First-principles data

| Formula | Symmetry | Method | Result |
|---|---|---|---|
| Mg$_{4}$Rh$_{3}$Pt | I4/mmm | DFT-r2SCAN | mean Mg Bader volume 5.1 Å3; mean Rh Bader volume 23.9 Å3; mean Pt Bader volume 26.8 Å3 |
| Rb$_{2}$EuCl$_{5}$ | Pnma | r2SCAN+rVV10 | mean Rb Bader volume 26.2 Å3; mean Eu Bader volume 17.2 Å3; mean Cl Bader volume 32.0 Å3 |
| C$_{13}$H$_{9}$BrF$_{5}$N | Pc | r2SCAN+rVV10 | mean C Bader volume 10.0 Å3; mean H Bader volume 5.6 Å3; mean N Bader volume 10.8 Å3; mean Br Bader volume 42.6 Å3; mean F Bader volume 15.4 Å3 |
| ScNi$_{2}$Ga$_{2}$ | I4/mmm | DFT-r2SCAN | mean Sc Bader volume 11.6 Å3; mean Ni Bader volume 15.5 Å3; mean Ga Bader volume 15.8 Å3 |